Computed values

crystal  symmetry  system  functional  result
lanthanum palladium telluride (La2PdTe)  R-3m  -  PET-OMat-S (machine-learned potential)  bulk modulus B0 49 GPa
SrPbSeO6  P312  -  PET-OMat-S (machine-learned potential)  cell volume per atom 14.9 A^3/atom
Rb2ZnCl2Br2  I4/mmm  -  DFT-HSE06  frequency of the lowest Γ-point optical mode (negative values denote imaginary frequencies) -36.79 cm⁻¹
PbMg2CdZn2Se6  Cm  -  DFT-r2SCAN  hole conductivity effective mass (directional harmonic mean) 1.348 m_e; maximum phonon frequency at Γ (simulation cell) 309.3 cm⁻¹
scandium zinc oxide (Sc2ZnO4)  R3m  -  AM05  calculated minimum direct band gap 3.049 eV
intermetallic BaCaCu2Zn2  P-3m1  -  DFT-HSE06  calculated E_gap 0.00 eV
FePdPt2  P4/mmm  +1.5% uniaxial strain along [110], other dimensions held  N12  D(E) averaged from about 0.2 eV below to about 0.2 eV above EF 1.153 states/eV per atom; average Fermi velocity 2.661 10⁵ m/s; largest local magnetic moment (spin contribution) 3.052 Bohr magnetons; strain energy 3.252 meV per atom; applied uniaxial stress (σ > 0 for tension) 5.003 GPa
BaGa2H6  R3m  -  r²SCAN+D3(BJ)  frequency of the lowest Γ-point optical mode (negative values denote imaginary frequencies) -305.7 cm⁻¹